Si dangling bond (backed by three O) with added F near the interface of nitrided SiO2 on Si(001), z = 5.9 Å into amorphous SiO2, with z = 0 at interface 1; HISS (remark: one site in one model; shallow levels aren't counted; a lower structure may be missing); charge state of lowest formation energy over the whole Si band gap: 0.00 e
an N dangling bond (backed by two Si) near the interface of Si4O5N2 on Si(001), 4.5 Å into the amorphous Si4O5N2 from interface 2; DFT (r2SCAN) (remark: one site in one model; shallow levels aren't counted); charge state of lowest formation energy over the whole Si band gap: -1 e